PBEsol predicts that ordered Hf₀.₇₅Zr₀.₂₅N (P6₃/mmc, hexagonal) has an incompressibility of 278 GPa. r2SCAN gives BaGa₄O₇ (C2/c, monoclinic) a rigidity modulus of 37 GPa and an elastic modulus (E) of 99 GPa. r2SCAN gives the (001) surface plane of Ba₆Y₂Al₄O₁₅ (P2/c, monoclinic) a specific surface energy of 1.09 J/m2. r2SCAN predicts that the (100) surface plane of LaVO₄ (P2₁/c, monoclinic) has a specific surface energy of 0.57 J/m2. r2SCAN gives HfNi₄As₂ (P4₂/mnm, tetragonal) a rigidity modulus of 65 GPa and an elastic modulus (E) of 175 GPa. r2SCAN gives an isolated Mo impurity in Zr₂CN (R3̄m, rhombohedral) an E_sol(Mo_Zr) of 0.63 eV, an enthalpy of solution of Mo substituting for Zr at the solubility limit of 0.95 eV and a ΔV per Mo-for-Zr substitution of -4.3 Å³. r2SCAN predicts that Fe₂Rh₂Al (R3̄m, rhombohedral) has a rigidity modulus of 83 GPa and an elastic modulus (E) of 217 GPa. r2SCAN gives the (101̄1) surface plane of CrSi2-type NbGe₂ a work function φ of 4.56 eV. r²SCAN+rVV10 gives Mg₃In₂Cl₈ (C2/m, monoclinic) a depth of the in-gap state of the self-trapped hole of 2.32 eV, a self-trapping energy of the hole polaron of 0.98 eV and a hole polaron migration barrier of 0.418 eV. HSE06 (on a learned potential's structures, which DFT didn't relax again where its forces were small, with any size correction from that potential's own relaxations, and in HSE06's lattice) predicts that Ni2NbBO6 (Pnma) (remark: here with no correction for the supercell's size) has a HSE06 migration energy for vacancy-mediated O diffusion along the most favorable pathway of 1.35 eV. r2SCAN gives the (010) surface plane of Sc₃Ni₂Al₄ (Cmcm, orthorhombic) a specific surface energy of 1.50 J/m2. the study of a defect in DD-RSH-CAM (with r²SCAN's lattice and size correction) predicts that a P interstitial defect in wurtzite SiC has an E_C − E_D (DD-RSH-CAM) of 1.55 eV, a DD-RSH-CAM acceptor transition level of the defect relative to the valence band maximum of 2.31 eV and a DD-RSH-CAM depth of the defect's deepest level from the nearer band edge of 1.55 eV. r2SCAN gives a Ni interstitial defect in ZrCuSiAs-type LaMnAsO a Ni binding energy (one added atom) of -1.95 eV, a relaxation volume Ω_rel of an interstitial nickel atom of 12.4 Å³ and a change in total magnetic moment of the cell on adding one Ni atom of 0.00 μ_B. r2SCAN gives Ba2La3Si7 (Cmcm) a volume of 25.6 Å³ per atom. r²SCAN+rVV10 predicts that the (010) surface plane of Rb₃GaSb₂ (Ibam, orthorhombic) has a specific surface energy of 0.20 J/m2. HSE06 gives zircon-type SmVO₄ (remark: 4f levels left out) a calculated smallest direct gap of 4.51 eV and a calculated band gap including spin-orbit coupling of 4.51 eV. PBEsol gives FeSn2 (I4/mcm) a crystal density of 8.95 g/cm³, a formation energy with respect to competing phases of -26 meV per atom and a DOS at the Fermi level of 0.28 per eV per atom. r2SCAN predicts that AgAl₃As₂Te₂ (P4̄m2, tetragonal) has a calculated bandgap of 1.17 eV. HSE06 gives Pb₈Ti₇VO₂₄ (Pm3̄m, cubic) (species: O2) an energy liberated on incorporation of O₂ of 1.10 eV per molecule and an O₂ mass uptake (step 1) of 1.2 %. r²SCAN+rVV10 gives Ca₃₅RuN₁₂Te₁₈ (P1, triclinic) an incompressibility of 50 GPa. r2SCAN predicts that ZrCuZn₅ (P4/mmm, tetragonal) has a calculated bandgap of 0.00 eV. r2SCAN gives the (001) surface plane of Ba(BrO₃)₂ (C2/c, monoclinic) an ionisation energy of 7.78 eV. r2SCAN gives the (101) surface of YNiZn (Pnma) (no spin) a specific surface energy of 1.29 J/m2. RPBE predicts that the (010) surface plane of Mg₂HfIn₃ (Cmmm, orthorhombic) has a H adsorption energy (RPBE) of 0.08 eV. PBEsol predicts that ordered Hf₀.₂₅Zr₀.₇₅N (R3̄m, rhombohedral) has a rigidity modulus of 162 GPa and an elastic modulus (E) of 406 GPa. r2SCAN gives TiPd₂Al₃ (P4/mmm, tetragonal) an E_form of -0.75 eV/atom. r2SCAN predicts that the (201̄) surface plane of Cu₄Al₃Sb(SO₄)₈ (C2/m, monoclinic) has an ionisation energy of 5.21 eV. r2SCAN gives Sc₆CoRu₅ (Immm, orthorhombic) a volume of 16.2 Å³ per atom. r2SCAN predicts that Ho₃Ge₄Si (P6̄2c, hexagonal) has a volume of 20.8 Å³ per atom. r²SCAN+U (on a learned potential's structures, which DFT didn't relax again where its forces were small, with any size correction from that potential's own relaxations) gives ZnMnTi₂O₆ (R3, rhombohedral) a copper interstitial migration energy along the most favorable pathway of 0.735 eV. r2SCAN gives La₅Al₉ (R3̄m, rhombohedral) a calculated bandgap of 0.00 eV. HSE06+D3 gives InGa2N3 (Cmc21) a volume of 12.3 Å³ per atom.